Compound, Case, Method, Remark, Electron affinity [eV]
ScBiSe2Te, two-dimensional (2D) nanosheet, PBE, doubtful, 4.8